Simulation summary

Crystal & Case & Theory & Remark & Change in the vacuum-to-vacuum electric potential difference, top minus bottom [mV] & Switchable P_2D (half the absolute change in vertical dipole per area) [pC/m] \\
\hline
SnSSe on PtSe₂ with the Se plane at the interface (Se-Sn-S upward), sliding from AbC AcB to AbC BaC stacking & stacking listed bottom to top, anions in uppercase, layers strained to a common in-plane lattice constant & HSE06-D3(BJ) on r²SCAN+rVV10 geometries & not checked against measurements & -142.6 & 0.631 \\